Computed values

Ba₃Pd₃Ga (space group C2/m) | DFT-r2SCAN | formation energy -0.62 eV/atom
KSmP2S7 (space group P21/c) | DFT-r2SCAN | elastic constant (C46) 1.6 GPa
Cu₆MnTaS₈ (space group P4̄m2) | DFT-r2SCAN | formation energy -0.59 eV/atom
Mg2ZnSn2 (space group Ibam) | DFT-r2SCAN | plasma frequency 5.27 eV | rms Fermi velocity 8.12 ×10⁵ m/s | resistivity times mean free path 15.6 ×10⁻¹⁶ Ω m² | lowest plasma frequency 4.34 eV | highest plasma frequency 5.82 eV | resistivity times mean free path along best axis 13.0 ×10⁻¹⁶ Ω m²
cotunnite-type lead bromide (space group Pnma) | r2SCAN+SOC | valence spin splitting 0.00 meV | valence spin splitting coefficient α 0.00 eV Å | conduction spin splitting 0.00 meV | conduction spin splitting coefficient α 0.00 eV Å
LaCoC (space group P21/c) | DFT-r2SCAN | shear modulus 44.0 GPa | Young's modulus 118 GPa | Poisson ratio 0.34 | density 7.46 g/cm³ | hydrostatic bulk modulus 111 GPa | universal anisotropy index 1.7
RbPuVCl₆ (space group P3̄1c) | r2SCAN+U+rVV10 | electron density of states mass 15 m_e | effective density of conduction states at 300 K 1.4e+21 per cm³ | distance to the next conduction band of its spin 0.02 eV | hole density of states mass 24 m_e | effective density of valence states at 300 K 2.9e+21 per cm³ | distance to the next valence band of its spin 0.16 eV
Ga₇Al₂ (space group P3̄1m) | DFT-r2SCAN | plasma frequency 10.82 eV | rms Fermi velocity 14.4 ×10⁵ m/s | resistivity times mean free path 6.31 ×10⁻¹⁶ Ω m² | lowest plasma frequency 10.80 eV | highest plasma frequency 10.84 eV | resistivity times mean free path along best axis 6.30 ×10⁻¹⁶ Ω m²
GdPt4In (space group F-43m) | DFT-r2SCAN | density 15.9 g/cm³
ErYCu₂O₂S₂ (space group P4mm) | DFT-r2SCAN | hole mass (in the ab plane) 0.90 m_e | hole mass (along c) 3.8 m_e
Sc6ZnBi2 (space group P-62m) | DFT-r2SCAN | volume 23.8 Å³/atom
In₅Al (space group Cm) | DFT-r2SCAN | interband ε2 (0.5 eV) 162 | interband ε2 (0.75 eV) 109 | interband ε2 (1 eV) 70 | interband ε2 (1.25 eV) 47 | interband ε2 (1.5 eV) 36 | interband ε2 (2 eV) 19
Ba₃Cu₄P₄ (space group P3̄m1) | DFT-r2SCAN | nearest neighbours (Cu–P) 2.28 Å | nearest neighbours (Ba–P) 3.17 Å
MnNbVSe4 (space group Cm) | DFT-r2SCAN | field gradient Vzz (Mn) -2.24 ×10²¹ V/m² | field gradient's asymmetry (Mn) 0.17 | quadrupole coupling size (Mn) 17.8 MHz | highest NQR line (Mn) 5.32 MHz | field gradient Vzz (Nb) 5.74 ×10²¹ V/m² | field gradient's asymmetry (Nb) 0.94
PdCuSn (space group I4mm) | DFT-r2SCAN | volume 16.1 Å³/atom
ReBe₂ (space group P6₃/mmc) | DFT-r2SCAN | resistivity times mean free path along worst axis 11.2 ×10⁻¹⁶ Ω m²